MgHfAuIn [P4mm] by r2SCAN → ε_2^inter(0.5 eV) 54, ε_2^inter(0.75 eV) 42, ε_2^inter(1 eV) 28, ε_2^inter(1.25 eV) 25, ε_2^inter(1.5 eV) 33, ε_2^inter(2 eV) 21
In4Ni2Y3 [P-6] by r2SCAN → unscreened Drude plasma frequency ħω_p 3.07 eV, smallest principal value of unscreened ħω_p 1.63 eV, lowest plasmon energy 13.16 eV, opaque-surface solar absorptance α_sol 44 %, VLT (10 nm film) 21 %, hyperbolic bandwidth 0.39 eV
Tl3K5O [Cmcm] by r2SCAN → m*_h,∥c 0.25 mₑ, hole effective mass along [010] 3.9 mₑ, hole effective mass along [100] 21 mₑ
SnAu2Pd8 [C2/m] by r2SCAN → Pd–Pd nearest-neighbor distance 2.77 Å, shortest Pd–Sn distance 2.77 Å, shortest Pd–Au distance 2.78 Å
InCuPtMg [F-43m] by r2SCAN → σ_abs/V for a small spherical nanoparticle in water at λ = 400–700 nm 22 μm²/μm³, σ_abs/V for a small spherical nanoparticle in water at λ = 700–1350 nm 2.4 μm²/μm³
CoZn3YBaO7 [Cmc21] by r²SCAN+U → avg. Bader vol. (Ba) 25.3 Å³, avg. Bader vol. (Y) 12.4 Å³, avg. Bader vol. (Zn) 10.6 Å³, avg. Bader vol. (Co) 9.5 Å³, avg. Bader vol. (O) 14.3 Å³
Rb2TlInBr4 [P2/m] by r²SCAN+rVV10 → shortest In–Br distance 3.32 Å, shortest Tl–Br distance 3.33 Å, shortest Rb–Br distance 3.39 Å
ZnAu2Pd2 [I4/mmm] by r2SCAN → atomic volume 16 Å3/atom